DFT results

Hf₄S₄Se₆W (P3m1)
functional: vdW-DF3-opt1
remark: doubtful: the average over energy may be far from the value at the Fermi level itself, and can even change the other way
density of electronic states g(E) within roughly 0.4 eV on either side of the Fermi level: 0.218 states/eV per atom